Simulation summary

Within HSE06-D3//r²SCAN+rVV10, AlMe2Cl adsorbed on α-cristobalite SiO2(101) with 2.4 OSiMe3 and 2.4 OH per nm² (0.61 intact molecules per nm²) (remark: not checked against measurements; distant slab atoms move, so it may depend on the cell's size; one of several forms of this termination; counts from the monomer, though the vapour can be largely dimers) is found to have an adsorption energy (negative if bound) of -1.22 eV.